Relaxed structures from a DFT study of interstitial H in amorphous In-Ga-Zn oxide (In:Ga:Zn = 1:1:2)

They can include metastable forms and reference structures, such as a clean host or a free molecule. Learned potentials proposed many of the starting structures, and made any amorphous part.

A periodic cell (Ga18HIn18O90Zn36, charge +1), relaxed in r2SCAN:
163
Lattice="12.801 0 0 0 12.801 0 0 0 12.801" pbc="T T T"
O 10.519 6.318 0.082
In 4.111 8.598 0.095
O 1.958 3.667 0.151
Zn 1.403 7.326 0.25
O 3.543 0.531 0.365
O 8.773 11.63 0.412
O 8.758 2.082 0.553
Zn 3.507 4.826 0.575
O 10.291 8.974 0.594
O 6.072 2.477 0.677
O 5.451 10.254 0.655
O 2.192 9.208 0.785
O 7.525 4.97 0.942
Zn 0.6 2.58 0.973
Zn 11.742 5.27 1.149
O 11.727 3.429 1.238
O 11.028 0.32 1.312
O 0.164 11.068 1.349
Zn 5.14 0.965 1.381
Ga 7.58 3.213 1.531
O 0.398 6.451 1.562
Zn 9.573 7.417 1.61
O 7.649 7.804 1.705
Zn 11.34 9.977 1.758
Ga 2.621 0.537 1.969
O 0.886 0.997 2.004
In 10.351 2.117 2.017
O 4.832 7.849 1.955
O 4.669 4.754 2.137
Zn 6.37 9.578 2.212
In 6.262 6.197 2.284
Zn 8.936 11.703 2.302
O 3.006 11.616 2.561
Ga 12.357 12.566 2.561
O 3.715 1.822 2.7
In 1.589 10.077 2.722
O 8.931 3.354 2.836
O 10.67 6.367 2.868
O 5.697 12.671 2.917
Ga 12.42 7.064 3.103
O 12.482 8.928 3.069
O 7.851 10.354 3.172
O 10.747 11.333 3.2
Ga 4.451 3.339 3.304
O 8.464 0.48 3.47
O 11.451 1.194 3.724
Ga 4.242 8.321 3.658
O 6.227 2.732 3.832
Ga 4.415 11.588 3.774
O 7.577 5.553 3.925
O 5.179 9.905 3.881
Ga 6.734 0.898 4.04
O 0.534 11.623 4.021
In 9.67 4.87 4.068
O 2.493 8.67 4.053
O 5.085 6.877 4.389
O 11.639 3.974 4.589
O 0.391 6.444 4.616
In 11.856 10.189 4.728
In 10.046 0.06 4.786
O 3.531 4.006 4.788
Ga 8.189 9.79 4.795
Ga 12.336 2.314 4.9
O 9.965 9.184 4.899
O 1.296 1.785 5.066
Zn 7.027 3.945 5.157
Zn 6.786 6.696 5.269
O 3.487 12.14 5.267
Zn 1.611 12.6 5.384
Zn 4.289 5.565 5.625
In 1.533 7.741 5.738
O 6.21 0.37 5.762
O 8.823 3.695 5.841
O 10.174 6.175 5.813
O 7.726 8.234 5.82
Ga 2.433 2.99 5.874
In 12.279 5.279 6.115
Ga 9.616 7.849 6.082
O 11.037 11.562 6.118
O 0.181 9.231 6.169
O 8.982 0.629 6.445
O 11.589 1.771 6.515
O 6.111 5.252 6.48
O 7.951 10.719 6.482
Zn 4.378 0.349 6.589
O 3.11 6.683 6.676
O 1.208 3.978 6.918
Ga 7.474 12.546 6.908
O 3.648 2.173 6.972
Zn 9.732 2.347 6.958
Zn 9.415 4.955 7.197
Zn 9.861 10.518 7.307
O 0.387 6.691 7.426
Zn 6.875 9.297 7.408
O 1.021 12.259 7.365
Zn 0.875 10.374 7.527
Zn 11.842 12.799 7.477
O 10.079 8.546 7.723
O 11.219 4.379 7.757
Zn 12.624 2.862 7.967
Zn 3.748 7.921 7.997
Zn 1.91 5.476 8.078
Zn 6.589 5.957 8.23
Zn 11.942 7.887 8.245
O 2.46 9.467 8.235
O 5.135 9.344 8.287
O 4.299 12.747 8.488
O 8.416 5.426 8.717
O 7.311 7.945 8.717
O 7.413 12.49 8.716
O 10.472 11.601 8.793
O 9.474 2.148 8.9
O 12.374 1.117 9.046
In 3.787 2.204 8.993
O 12.667 9.525 9.087
In 3.776 10.814 9.238
Zn 1.215 0.057 9.287
Zn 9.166 0.214 9.328
O 2.554 6.795 9.394
Zn 8.546 3.657 9.646
O 2.93 4.184 9.573
Zn 11.434 5.086 9.635
O 5.239 6.323 9.605
In 9.14 7.508 9.578
Zn 5.976 0.209 9.878
O 12.761 3.695 9.882
O 11.159 6.926 9.861
In 1.672 8.55 10.021
Ga 11.301 10.434 9.963
In 5.792 8.445 10.165
O 2.341 1.386 10.301
O 5.386 2.037 10.263
In 11.153 2.21 10.42
Ga 3.652 5.726 10.552
O 1.968 11.452 10.598
O 10.06 9.239 10.652
O 10.178 4.036 10.841
O 3.686 9.072 10.78
O 4.867 11.626 10.85
In 1.614 3.272 11.001
O 7.341 3.994 11.119
O 9.871 0.604 11.17
Zn 6.341 5.75 11.304
O 8.165 6.797 11.331
O 7.247 9.729 11.373
O 12.032 11.243 11.421
Zn 3.295 12.741 11.443
H 0.53 1.023 11.459
Ga 5.834 3.044 11.72
O 0.389 8.422 11.693
O 6.859 0.085 11.805
O 4.709 4.542 11.761
Zn 11.227 7.85 11.787
O 12.676 1.557 11.933
O 5.675 7.467 12.048
Ga 6.214 11.157 12.077
In 9.005 5.056 12.223
O 2.967 6.466 12.249
Zn 9.168 10.088 12.156
In 0.97 10.47 12.291
Zn 11.346 12.704 12.35
Ga 8.499 0.512 12.452
Zn 7.404 8.117 12.639

A periodic cell (Ga18HIn18O90Zn36, charge +1), relaxed in HSE06:
163
Lattice="12.801 0 0 0 12.801 0 0 0 12.801" pbc="T T T"
O 1.961 3.654 0.128
O 10.513 6.307 0.071
In 4.121 8.614 0.097
Zn 1.416 7.329 0.251
O 3.55 0.515 0.383
O 8.798 11.629 0.423
O 8.793 2.063 0.54
Zn 3.513 4.811 0.568
O 10.291 8.966 0.596
O 5.471 10.242 0.647
O 6.109 2.467 0.664
O 2.203 9.215 0.776
O 7.552 4.967 0.925
Zn 0.607 2.579 0.968
Zn 11.736 5.275 1.151
O 11.053 0.328 1.31
O 11.744 3.435 1.263
O 0.171 11.06 1.345
Zn 5.129 0.997 1.401
Ga 7.626 3.21 1.479
O 0.386 6.467 1.555
Zn 9.568 7.403 1.599
O 7.639 7.778 1.697
Zn 11.336 9.984 1.759
O 4.835 7.837 1.944
Ga 2.624 0.538 1.976
O 0.893 0.997 2.005
In 10.374 2.119 2.006
O 4.682 4.742 2.144
Zn 6.357 9.563 2.224
In 6.267 6.179 2.275
Zn 8.902 11.693 2.32
O 2.988 11.62 2.58
Ga 12.363 12.568 2.559
O 3.701 1.851 2.685
In 1.581 10.077 2.712
O 8.937 3.336 2.821
O 10.663 6.354 2.865
O 5.67 12.686 2.943
Ga 12.406 7.068 3.094
O 12.472 8.93 3.073
O 7.843 10.322 3.188
O 10.736 11.335 3.197
Ga 4.448 3.344 3.332
O 8.434 0.453 3.501
Ga 4.23 8.313 3.637
O 11.44 1.198 3.727
Ga 4.398 11.588 3.784
O 6.186 2.715 3.914
O 7.573 5.539 3.915
O 5.148 9.902 3.87
O 2.481 8.657 4.017
O 0.525 11.627 4.009
Ga 6.712 0.894 4.071
In 9.661 4.853 4.062
O 5.078 6.884 4.379
O 11.627 3.974 4.599
O 0.375 6.441 4.604
In 11.858 10.202 4.72
In 10.042 0.058 4.773
O 3.521 4.013 4.807
Ga 8.198 9.787 4.812
Ga 12.327 2.315 4.901
O 9.972 9.198 4.929
O 1.286 1.796 5.079
Zn 7.019 3.949 5.183
Zn 6.783 6.698 5.243
O 3.482 12.148 5.277
Zn 1.604 12.602 5.385
Zn 4.279 5.588 5.625
In 1.515 7.742 5.699
O 6.207 0.35 5.79
O 8.822 3.697 5.843
O 10.166 6.177 5.795
O 7.731 8.226 5.819
Ga 2.426 2.995 5.888
In 12.272 5.283 6.105
Ga 9.616 7.845 6.085
O 0.223 9.264 6.13
O 11.038 11.572 6.1
O 8.984 0.62 6.431
O 11.589 1.779 6.516
O 6.103 5.277 6.479
O 7.953 10.711 6.491
Zn 4.375 0.348 6.608
O 3.092 6.724 6.656
O 1.205 3.994 6.919
Ga 7.487 12.539 6.913
O 3.626 2.172 6.998
Zn 9.725 2.335 6.951
Zn 9.425 4.961 7.187
Zn 9.883 10.514 7.295
O 0.368 6.706 7.396
Zn 6.877 9.291 7.416
O 1.012 12.251 7.374
Zn 11.85 0.007 7.47
Zn 0.882 10.362 7.535
O 10.079 8.535 7.723
O 11.225 4.397 7.753
Zn 12.616 2.876 7.968
Zn 3.726 7.95 7.99
Zn 1.896 5.511 8.058
Zn 6.593 5.955 8.235
Zn 11.934 7.87 8.274
O 5.138 9.344 8.305
O 2.469 9.496 8.274
O 4.287 12.741 8.508
O 8.419 5.423 8.707
O 7.312 7.946 8.728
O 7.426 12.499 8.716
O 10.491 11.589 8.787
O 9.483 2.148 8.897
O 12.378 1.13 9.048
In 3.79 2.211 9.007
O 12.673 9.508 9.092
Zn 1.222 0.068 9.285
Zn 9.184 0.208 9.324
In 3.787 10.818 9.265
O 2.55 6.806 9.389
Zn 8.55 3.656 9.639
O 2.934 4.189 9.582
Zn 11.417 5.076 9.639
O 5.236 6.32 9.607
In 9.135 7.519 9.583
Zn 5.985 0.21 9.88
O 12.757 3.698 9.893
O 11.137 6.917 9.87
In 1.69 8.556 10.034
Ga 11.311 10.427 9.963
In 5.789 8.434 10.163
O 2.342 1.402 10.301
O 5.388 2.04 10.262
In 11.155 2.208 10.414
Ga 3.648 5.729 10.55
O 10.063 9.239 10.645
O 1.968 11.46 10.629
O 10.175 4.021 10.847
O 3.692 9.074 10.789
O 4.874 11.632 10.86
In 1.616 3.287 10.987
O 7.344 3.993 11.113
O 9.891 0.6 11.164
Zn 6.332 5.747 11.297
O 8.156 6.798 11.319
H 0.543 1.053 11.443
O 7.251 9.717 11.377
O 12.025 11.217 11.434
Zn 3.297 12.754 11.451
Ga 5.843 3.047 11.713
O 0.405 8.426 11.686
O 6.895 0.058 11.79
O 4.718 4.536 11.76
Zn 11.228 7.855 11.791
O 12.673 1.555 11.921
O 5.657 7.47 12.033
Ga 6.224 11.148 12.069
In 9.004 5.073 12.191
O 2.961 6.448 12.237
Zn 9.177 10.085 12.158
In 0.969 10.466 12.292
Zn 11.375 12.715 12.342
Ga 8.524 0.494 12.445
Zn 7.381 8.106 12.636
